Formula; Case; Method; net spin moment [μB/atom]
SrMnRhGe2; (100) film, about 8 Å thick; HSE06; 0.71